Calculated properties

When an O atom (bonded to 1 In, 1 Ga and 2 Zn; 3.94 Å from the defect) at interstitial H (charge -1; as a hydroxyl; nearest metals Zn at 2.6 Å, Ga at 2.7 Å, In at 2.7 Å, Zn at 2.8 Å and Ga at 2.8 Å) in amorphous InGaZnO4 is calculated with DFT-r2SCAN (remark: such values missed their lab check; a learned potential made the glass; metals trap two of the electrons, and in HSE06 such forms are almost never as stable as charge +1; the sign means little, as η is near 1), the quadrupole coupling C_Q of ¹⁷O is -2.35 MHz and the field-gradient asymmetry η is 0.97.